Simulation summary

chlorine-terminated germanium (111) with one Ge-Cl bond per top-layer atom, etch step (*Ge)3GeCl + MeOH(g) → (*Ge)3Ge(OCH3) + HCl(g) (MeOH replacing Cl), computational cell spanning 1.25 nm² in the surface plane by transition-state theory on RPBE//r2SCAN+rVV10 (remark: r2SCAN+rVV10 missed its lab check on barriers) -> log10 of the reaction rate per free site in s⁻¹ from the gas phase at 1 Torr and 25 °C -34.4, log10 of the reaction rate per free site in s⁻¹ from the gas phase at 1 Torr and 250 °C -19.5, log10 of the reaction rate per free site in s⁻¹ from the gas phase at 1 Torr and 600 °C -11.4
Ni2NbSn (Fm-3m), r2SCAN structure by LAK (remark: the lattice has imaginary phonons at 295 K in one or more functionals) -> ⟨vF⟩ 4.97 ×10⁵ m/s
amorphous Ga-Zn mixed oxide with a molar Ga-to-Zn ratio of 1:5, O atom (bonded to 1 Ga and 2 Zn; 3.40 Å from the defect) at interstitial H (charge -1; as a hydroxyl; nearest metals Zn at 2.4 Å, Zn at 2.4 Å, Zn at 2.6 Å, Zn at 2.6 Å and Zn at 2.7 Å) by r²SCAN (remark: such values missed their lab check; a learned potential made the glass; metals trap two of the electrons, and in HSE06 such forms are almost never as stable as charge +1; includes a lasting rearrangement of the glass) -> ¹⁷O NMR quadrupolar coupling parameter C_Q -4.72 MHz, EFG asymmetry parameter η 0.87
Ga2O3 in the amorphous phase, O atom (bonded to 3 Ga; 3.15 Å from the defect) at an O vacancy (charge +2; the missing O was bonded to 3 Ga; nearest metals Ga at 2.6 Å, Ga at 2.8 Å, Ga at 2.8 Å, Ga at 3.0 Å and Ga at 3.2 Å) by HSE06 on r2SCAN geometries (remark: such values missed their lab check; a learned potential made the glass) -> ¹⁷O NMR quadrupolar coupling parameter C_Q 6.04 MHz
the gas-phase dissociation NH2OH⁺ → H2NO⁺ + H, parent molecule: hydroxylamine by ωB97M-V//ωB97X-D3(BJ) (remark: not checked against measurements) -> ΔE_diss(0 K) 3.27 eV
hydroxylated monoclinic HfO2(-111) surface with 2.3 terminal and 2.3 bridging OH groups per nm², reaction OH* + aniline → NHPh* + H2O, cell footprint 1.31 nm² by optB88-vdW//r2SCAN+rVV10 (remark: r2SCAN+rVV10 missed its lab check on barriers; a lower path may exist; an unconfirmed saddle) -> ΔE‡ (from the adsorbed state) 1.18 eV, transition-state energy relative to the separated reactants -0.47 eV
alpha-cristobalite SiO2 (101) surface carrying 4.9 × 10¹⁴ single silanols/cm², band of the bend of OH bonded to Si (mixed with the motion of the slab's own bonds; Si-O stretch of OH bonded to Si; the higher in wavenumber of 2 such; 4 modes per cell) at the reacting site before the step O-H* + Hf(OMe)4 → O-Hf(OMe)3* + MeOH, cell covering 1.6 square nanometres by rev-vdW-DF2 (remark: not checked against measurements) -> infrared band strength per cell for out-of-plane polarisation 110 km/mol
organosilicate glass (SiCOH) with one methyl group to three Si (modelled as Si30C10O55H30), one triplet O2 molecule, at one cell's bottleneck, in a ring of 8 Si and 8 O atoms, centred 1.38 Å from the nearest atom of the undisturbed glass, closest contact O to H 2.36 Å by r2SCAN on r2SCAN+rVV10 geometries (remark: not checked against measurements; the glass is a bond-switching model; the search can miss sites where the gas takes an electron or reacts) -> permeation barrier (highest point on the lowest-barrier path through the glass, relative to the free gas) 0.64 eV, migration energy Em (deepest site to the peak of the lowest-barrier path across the glass) 0.72 eV
the reaction cyclo[C(C(C)(CH3))CHCHC(CO)CHCH]* → cyclo[C(C(C)(CH2))CHCHC(CO)CHCH]* + H* on Ru(10-11) by harmonic transition-state theory on rev-vdW-DF2 (remark: this method missed its lab check on barriers) -> 200 °C forward rate constant, log10(k/s⁻¹) 7.2, 300 °C forward rate constant, log10(k/s⁻¹) 8.2, 400 °C forward rate constant, log10(k/s⁻¹) 8.9, log10 of the site-normalized backward rate constant in s⁻¹ at unit coverages, 300 °C 4.6
gas-phase reaction PCl2(OEt) → PCl2 + OEt by PBE0-D3(BJ) (remark: not checked against measurements) -> bond dissociation enthalpy at 298 K 342.8 kJ mol⁻¹, molar reaction entropy Δ_rS_m at 298 K and 1 bar 191 J/(mol K)
gas-phase reaction HfCpCl3 + Si(OH)(NH2)3 → Hf(OSi(NH2)3)CpCl2 + HCl, second reactant: a molecular model of a silanol on nitride; surface modeled: silicon nitride by transition-state theory with Eckart tunneling on PBE0-D3(BJ)//ωB97X-D3(BJ) (remark: not checked against measurements; another of the model's groups binds in the highest saddle, which may lie too low; overstated, as the saddle lies below the reactants) -> log10 k_HPL at 100 °C (k in cm³/molecule/s) -13.8, log10 k_HPL at 200 °C (k in cm³/molecule/s) -14.7, log10 k_HPL at 300 °C (k in cm³/molecule/s) -15.2, log10 k_HPL at 400 °C (k in cm³/molecule/s) -15.6
wurtzite GaN with Ca on 6.25% of the cation sites and compensating vacancies on 2.08% of the N sites, stress-free, one quasi-random Ga45Ca3N47 cell, uniform polarization reversal through the layered hexagonal structure by r2SCAN+rVV10 (remark: this method missed its lab check; real films switch at far lower fields) -> forward-switching intrinsic Ec, from the steepest gradient of the energy–polarization path 40.5 MV/cm, homogeneous-switching coercive field from the path's steepest slope, backward 40.4 MV/cm
gas-phase DEA reaction InOCl + e⁻ → InCl + O⁻ by B2GP-PLYP-D3(BJ)//ωB97X-D3(BJ) (remark: not checked against measurements) -> thermochemical threshold at 0 K 0.81 eV
elementary step cyclo[C(CHCH2)CHCHCHCHCH]* + O* -> cyclo[C(CHCH)CHCHCHCHCH]* + OH* on the Mo(321) surface by harmonic transition-state theory on optB88-vdW//rev-vdW-DF2 (remark: the same calculation in rev-vdW-DF2 missed its lab check on barriers) -> log10 of the forward rate constant in site⁻¹ s⁻¹ at 200 °C and unit coverages -2.1, log10 of the forward rate constant in site⁻¹ s⁻¹ at 300 °C and unit coverages 0.6, log10 of the forward rate constant in site⁻¹ s⁻¹ at 400 °C and unit coverages 2.4, log10 of the site-normalized backward rate constant in s⁻¹ at unit coverages, 300 °C 4.8
near-interface N vacancy in SiO2/Si3N4, depth 1.8 Å in a-Si3N4 from interface 1, site with 3 Si bonds, Fermi level at the a-Si3N4 valence-band maximum, referenced to N2 molecules by HSE06 (remark: one site in one model; not checked against measurements) -> ΔHf (q = -1) 6.70 eV
MeSH adsorbed on bare RuO2(110), not dissociated, surface concentration 0.85E14 cm-2 by r2SCAN+rVV10 (remark: the slab's magnetism is unchecked; the slab's magnetism is probably much exaggerated; at best metastable, as a reacted form is lower in r2SCAN+rVV10) -> adsorption-induced deformation energy of the surface 0.12 eV, E_def(adsorbate) 0.03 eV, interaction term of the adsorption energy, with adsorbate and surface in their deformed geometries -1.95 eV, dispersion component of the adsorption energy from the nonlocal correlation functional -0.33 eV, change in zero-point energy upon adsorption 0.06 eV, highest harmonic vibrational frequency of the adsorbate 3142 1/cm
anatase TiO2 with 2 Y for Ti and 1 O vacancy in 8 formula units, lowest arrangement found, stress-free, space group P1, the ideal anatase cell's axes a ≤ b by PBEsol (remark: not checked against measurements; the anatase cell is probably only metastable; the anatase cell is partly reconstructed) -> lattice constant a 3.648 Å, unit-cell edge length b 3.863 Å, unit cell parameter c 10.519 Å, unit-cell volume per formula unit (V/Z) 36.84 Å3, largest departure of a unit-cell angle from 90° 5.6 degrees
ZrSi (Cmcm), interstitial Zr by RPBE (remark: the same calculation in r2SCAN missed its lab check on diffusion in compounds; its lowest form is Zr on Si's site plus Si interstitial; a lower path may exist) -> Em (∥ a) 1.51 eV, sum of defect formation energy and migration barrier along a, stoichiometric crystal at 300 °C 9.14 eV, activation energy for a-axis migration, measured from the lowest-lying metastable configuration on the path 0.48 eV, migration barrier along b 1.57 eV, activation energy for diffusion along b (formation + migration), stoichiometric crystal at 300 °C 9.20 eV, diffusion barrier along [010] with the lowest metastable state along the pathway as the energy zero 0.54 eV
zinc-blende Ge0.5Si0.5 (#216), P on the Ge site (P_Ge), ordered model, q = +1, without phonon-carrier scattering by PBEsol (partly with r2SCAN force constants) + T-matrix and Boltzmann transport (remark: the same calculation in r2SCAN missed its lab check on dopants that give free carriers; the real, disordered material conducts heat much less well) -> 300 K lattice thermal conductivity at a defect density of 1E17 cm-3 109 W/m-K, κL at 300 K with 1 × 10¹⁸ defects/cm³ 108 W/m-K, phonon thermal conductivity at 300 K and a defect density of 1 × 10¹⁹ cm⁻³ 104 W/m-K, lattice thermal conductivity at 300 K for a defect concentration of 1 × 10²⁰ cm⁻³ 79.3 W/m-K, κ_lat(300 K) at a defect concentration of 1×10²¹ cm⁻³ 37.9 W/m-K
single K atom on a freestanding h-BN sheet, one layer thick, with one B atom removed by r2SCAN+rVV10 (remark: this method missed its lab check) -> E_bind at the most favourable binding site, free-atom reference, positive when bound 4.22 eV, energy at the penetration transition state, referenced to the free atom 1.50 eV, E_f at the lowest-energy site (μ_K = bulk K) -3.30 eV, transition-state energy for passing through the sheet, relative to bulk K 2.42 eV, ΔE at the most stable site, relative to an adatom on the defect-free sheet -4.03 eV, energy at the through-sheet saddle point with respect to an adatom on the defect-free sheet 1.69 eV
amorphous InGaZnO4 of low density (4.75 g/cm³), In atom (bonded to 5 O at 2.03 to 2.31 Å), defect-free, quenched sample 7 by r2SCAN with semicore states (remark: such values missed their lab check, which had only other elements; a learned potential made the glass) -> ¹¹⁵In nuclear quadrupole coupling constant (C_Q) -436 MHz
4H-SiC(0001), with one H on each top Si atom, reaction Si-H* + Si2Cl6 → Si-Si(SiCl3)Cl2* + HCl (ligand exchange on a hydrogen-ended surface; SiCl3 = trichlorosilyl), calculated in a cell of 0.98 square nanometers by transition-state theory on r2SCAN+rVV10 (remark: not checked against measurements; on the hexagonally stacked one of this polytype's two terraces) -> base-10 logarithm of the forward reaction rate constant (s⁻¹) from the adsorbed complex at 300 °C -17.4, base-10 logarithm of the forward reaction rate constant (s⁻¹) from the adsorbed complex at 400 °C -12.9
β-Si3N4(0001) with 6.0 NH2 and 6.0 NH per nm², surface N atom (bonded to 2 H and Si, and to Al of the adsorbate; donating an H bond to N; level with the adsorbate-free surface's top heavy atom; one of 2 alike) beside the adsorbed product of the step N-H* + AlMe2Cl → N-AlMeCl* + CH4, coverage 0.67 per nm² by r2SCAN on r2SCAN+rVV10 geometries (remark: the product may have lower forms) -> Bader atomic charge q(N) in the electronic ground state -1.68 e, final-state Bader charge of N, including the core-hole charge -1.45 e, max–min spread in initial-state N 1s chemical shifts among like atoms 0.24 eV
O vacancy with two H inside, in amorphous InGaO (cation ratio In:Ga = 1:2) by DD-PBE0 (remark: a learned potential made the glass; not checked against measurements) -> site-to-site variation (standard deviation) of the lowest single-step migration energy, H moving among metals at charge 0 0.43 eV
gaseous TiCl3(NSi2H6)⁺, doublet, cation of: trichloro(disilylamido)titanium by ωB97X-D3(BJ) (remark: the ion is at best metastable) -> Hirshfeld atomic charge of Ti 0.52 e, Hirshfeld net atomic charge on each chlorine -0.01 e, Hirshfeld charge on the disilylamido ligand 0.52 e, net Hirshfeld spin population at the Ti site 0.01, lowest Hirshfeld spin population on a single Cl atom 0.00, highest Cl Hirshfeld spin population 0.04
the reaction CoO(CH2CHCH2)* → CoO* + CH2CHCH2* on Co(0001) by optB88-vdW//rev-vdW-DF2 (remark: this method puts whole depositions too far uphill) -> reaction energy at infinite separation of the adsorbed species 0.33 eV
interstitial N2 molecule in 3:2:1 amorphous In-Ga-Zn oxide (ratio In:Ga:Zn), EF = E_CBM, with respect to N2(g), site bordering a void, geometry at charge 0: N2 molecule, both N atoms without metal bonds by HISS (remark: a learned potential made the glass; not checked against measurements; without dispersion; one site in one model) -> charged-state formation energy (q = 0) 1.50 eV
an isolated pair of neutral Sr and Cd atoms, lowest electronic state found, head-on collision, by centre-of-mass energy by scalar-relativistic ωB97M-V (remark: not checked against measurements) -> closest-approach distance at 1000 eV 0.683 Å, closest-approach distance at 3000 eV 0.4807 Å
gas-phase dissociative electron attachment e⁻ + Se(iPr)Cl → SeCl + iPr⁻ by B2GP-PLYP-D3(BJ)//ωB97X-D3(BJ) (remark: not checked against measurements) -> thermochemical threshold at 0 K 2.87 eV
gas-phase reaction AsCl2(NCO) → AsCl2 + NCO by CCSD(T)//PBE0-D3(BJ) (remark: not checked against measurements) -> bond dissociation enthalpy at 298 K 311.6 kJ mol⁻¹
electron-induced dipolar dissociation of gaseous NiF(OH) into F⁻ and Ni(OH)⁺ by B2GP-PLYP-D3(BJ)//ωB97X-D3(BJ) (remark: not checked against measurements) -> thermochemical threshold at 0 K 10.18 eV
amorphous In-Zn mixed oxide with a molar In-to-Zn ratio of 1:1, In atom (with a share of the trapped electrons; neighbours O at 2.14, 2.17, 2.28, 2.28 and 2.43 Å; nearest metal Zn at 2.78 Å; 1.8 Å from the defect) at an O vacancy (charge 0; the missing O was bonded to 2 In and 1 Zn; nearest metals In at 1.7 Å, Zn at 1.7 Å, In at 1.8 Å, Zn at 3.4 Å and Zn at 3.5 Å) by r²SCAN (remark: not checked against measurements; a learned potential made the glass; with the core hole its sign may differ) -> initial-state chemical shift of the In 1s binding energy from its mean in the defect-free film 0.41 eV, initial-state chemical shift of the In 1s XPS binding energy from the same atom's defect-free value 0.60 eV